Calculated properties

HSE06@PBE predicts that NaLaZr₂O₆ (Pmma) has a computed E_gap of 5.58 eV.